First-principles data

Task: estimate the PBEsol + Kubo-Greenwood result for randomly distributed substitutional Ta on Al sites in NiAl intermetallic (space group Pm3̄m) (11.8 per 100 lattice sites, i.e. 24% of the Al sublattice, ferromagnetic initialization, static lattice, directionally averaged, two-current model) (remark: spin mixing could raise it).
Answer: ρ_res 108 micro-ohm cm and ratio of residual resistivity ρ0 to defect content 9.2 μΩ cm per % of sites

Q: What does hybrid DFT (HSE06) give for a Si vacancy near the interface of pseudomorphic Si0.5Ge0.5 on Si(001) (7.5 Å into the Si from interface 1, at a site bonded to 4 Si) (remark: one site in one model)?
A: The net spin magnetic moment in charge state +1 is 1 Bohr magnetons, the shortest Si-Si distance across the vacancy in charge state +1 is 3.12 Å and the peak single-atom spin from Hirshfeld population analysis, on Si, in the +1 charge state is 0.43 Bohr magnetons.

Task: estimate the RPBE//rev-vdW-DF2 result for the reaction SiH3Cl* → SiH2Cl* + H* on Si-terminated tetragonal MoSi2(112) precovered with 5.6 I per nm² (1.24 nm² cell) (remark: the surface itself rearranges; the layer rearranges into a higher form than its reference, and a lower one may exist; the search may have missed a lower arrangement of the layer; it binds differently on the clean surface).
Answer: TS energy shift, covered minus clean surface, gas-referenced 1.89 eV

Q: What does DFT (r2SCAN) give for the polar Pca2₁ phase of HfO₂ with 12.5 cat.% Al and compensating vacancies on 3.12% of O sites ((111) thin film, in-plane biaxial strain -2%, one Hf₂₈Al₄O₆₂ quasirandom supercell, homogeneous ferroelectric switching along the polar/spacer layer-exchange path) (remark: not checked against measurements; a more distorted form of the stress-free polar phase is lower; probably an upper bound)?
A: The energy barrier to polarisation reversal, ΔEb is 12.5 meV per formula unit.

Q: What does PBEsol on HSE06 geometries give for a N–N defect pair (N(O)–N(O)) in rock-salt MgO (charge -1, spin 1/2, about D2h symmetry, nucleus: O with 6 Mg at 2.07 to 2.11 Å, 3.02 Å from the atom with the most spin, mean of 4 alike)?
A: The ¹⁷O Fermi contact term is 1.06 MHz, the axial component of the ¹⁷O hyperfine tensor, (A∥ − A_iso)/2 is -0.10 MHz, the ¹⁷O quadrupole coupling constant is 0.42 MHz and the spin-up minus spin-down electron count in the atom's Voronoi cell is -0.001 electrons.

Task: estimate the r2SCAN+rVV10 result for the reaction Ge-O + NH3 → Ge-NH2 + H-O of one molecule with one Ge-O bond in amorphous phase of GeO₂ (site-averaged over 3 representative bonds) (remark: barely checked against measurements; a learned potential made the glass; probably about 0.2 eV too low, to judge by coupled cluster on molecules; at some sites the attacked bond doesn't fully break; a higher saddle may lie on the way; includes the molecule's move from another atom, where it may react more easily; at some sites a higher saddle may lie on the way).
Answer: energy barrier relative to the most stable pre-reaction complex at the bond 1.94 eV

Task: estimate the BEEF-vdW on rescaled rev-vdW-DF2 geometries result for substitutional Ni replacing one N atom at a depth of 2.4 Å beneath the N-terminated ε-TaN(101̄1) surface (remark: the same calculation in rev-vdW-DF2 missed its lab check on pure metals).
Answer: substitution energy (Ni taken from ferromagnetic solid Ni, N returned to gaseous NH3 minus 3/2 H2) 4.61 eV and segregation energy relative to the equivalent site 4.8 Å below the surface (negative if this site is favored) -0.75 eV

Task: estimate the transition-state theory on r2SCAN+rVV10 result for the ligand transfer F* + B(CH3)3 → CH3* + BF(CH3)2, which hands CH3 to a top In atom (originally bonded to 6 F) on InF3(01-12) (1.17 nm² cell) (remark: this method missed its lab check on barriers; the products lie above the transition state).
Answer: log10 of the rate constant (s⁻¹) from the adsorbed state at 150 °C 11.8, log10 of the rate constant (s⁻¹) from the adsorbed state at 250 °C 12.0 and log10 of the rate constant (s⁻¹) from the adsorbed state at 350 °C 12.2

Q: What does DFT-PBEsol give for the Ru impurity on the (110) surface of W (space group Im3̄m) (unreconstructed vicinal (5 4 1̄) surface, steps along [11̄1], terrace width 11.6 Å, one Ru per 8.2 Å of step length, Ru adatom attached to the step)?
A: The atomic magnetic moment of ruthenium is 0.0 Bohr magnetons.

Task: estimate the ωB97M-V/SMD//B3LYP-D4 result for the aqueous-phase F⁻ plus NH₄⁺ step cleaving the Ge-Ge bond of Ge(GeH₃)₂(OH)-GeH₃ (cluster representation of germanium) (3 extra explicit H2O, [preassociated etchant] = 1 M, direct route, no adduct) (remark: this method missed its lab check).
Answer: ΔEel(separated reactants → reactant complex) -46.9 kJ mol⁻¹, electronic energy ΔE of the intermediate (scissile bond broken, incoming group attached to the center) with respect to the free reactants 50.2 kJ mol⁻¹, Eel(TS2, H transfer) − Eel(separated reactants) 81.2 kJ mol⁻¹ and electronic energy of the post-reaction complex with respect to the separated reactants -9.8 kJ mol⁻¹

Q: What does rev-vdW-DF2 give for a single tin solute atom on a substitutional site 0.3 Å below the (101̄1) surface of ruthenium?
A: The height of Sn relative to the top atomic plane of the clean surface is 0.35 Å, the distance of Sn from the ideal lattice position is 0.65 Å, the nearest Sn–Ru separation is 2.67 Å, the Bader charge on Sn is 0.39 e and the maximal displacement magnitude among host atoms is 0.10 Å.

Q: What does r2SCAN+rVV10 give for tetragonal (P42/nmc) HfO₂ with S on 1.56% of the anion sites (σ = 0, Hf₃₂O₆₃S supercell) (remark: the tetragonal cell is distorted, and is tetragonal only on average; the cell is held, and may deform if free)?
A: The mean Z* of Hf is 5.20 e, the mean Z* of O is -2.61 e and the mean Z* of S is -1.88 e.

Task: estimate the one-shot HSE06 on r2SCAN+rVV10 orbitals and geometries result for a wurtzite ZnO (0001) slab model (space group P63mc, 7 cation layers, no substrate) (2×2 cell, with 2 × (OH⁻ added on the positive face and H⁺ added on the negative face), doped with 1 In for Zn and 1 N for O per 36 Å² cell, dopants in the middle layers) (remark: not checked against measurements; sensitive to the arrangement of H; the k-mesh can miss a band edge).
Answer: IE (positive polar face) 4.52 eV, IE of the P⁻ face 5.37 eV, electron affinity of the positive polar surface 2.58 eV, electron affinity (EA) on the face with negative polarisation charge 3.44 eV and theoretical E_gap (counting any surface states) 1.94 eV

Q: What does hybrid DFT (HSE06) give for a Rh atom occupying a Si lattice site (Rh(Si)) in 4H-SiC (space group P6₃mc) (4H polytype, charge 0, spin 1/2, on the hexagonal site of Si, about Cs symmetry, nucleus: Rh with 4 C at 1.98 to 2.06 Å, part of the defect and with the most spin)?
A: The spin-up minus spin-down electron count in the atom's Voronoi cell is 0.421 electrons, the p-orbital spin population in the atom's PAW sphere is 0.045 electrons and the d-orbital spin population in the atom's PAW sphere is 0.321 electrons.

Task: estimate the r2SCAN+rVV10 result for a C atom (bonded to 3 H and N; one of 4 alike) of intact adsorbed SiMe2(NMe2)2 on clean Pd(111) (surface coverage 0.95 nm⁻²).
Answer: d_min(C–H) 1.09 Å, d_max(C–H) 1.10 Å, carbon–nitrogen bond length 1.48 Å and height along the surface normal, measured from the adsorbate-free slab's topmost heavy atom 2.8 Å

Task: estimate the r2SCAN on HSE06 geometries result for Al on Ga's site next to Ca on Ga's site in beta-Ga2O3 (space group C2/m) (charge +1, spin 1, on the Ga site with 6 O at a mean 2.00 Å and the Ga site with 6 O at a mean 2.00 Å, about C1 symmetry, nucleus: Al with 6 O at 1.88 to 1.96 Å, part of the defect, 5.24 Å from the atom with the most spin) (remark: the isotropic part lacks core polarization).
Answer: ²⁷Al isotropic hyperfine coupling constant -7.83 MHz and ²⁷Al dipolar hyperfine coupling b (A∥ = a_iso + 2b) 0.46 MHz